Computed values

With HSE06 at r2SCAN's lattice, we obtain for interstitial O next to interstitial O in HfO2 (Pca21) (charge +2, at a 3-fold site of O, C1 symmetry, local vibrational mode: the highest of 3, mainly a stretch of O-O) (remark: its lab check passed, but had no case like this) a harmonic wavenumber of 1047 cm^-1.